DFT results

Task: estimate the LAK result for Ta3NbSe3S3 (space group Pm) (remark: doubtful: it includes the strain energy of another functional's geometry).
Answer: energy of mixing from Nb4Se3S3 and Ta4Se3S3 in the Pm structure -12.06 meV/atom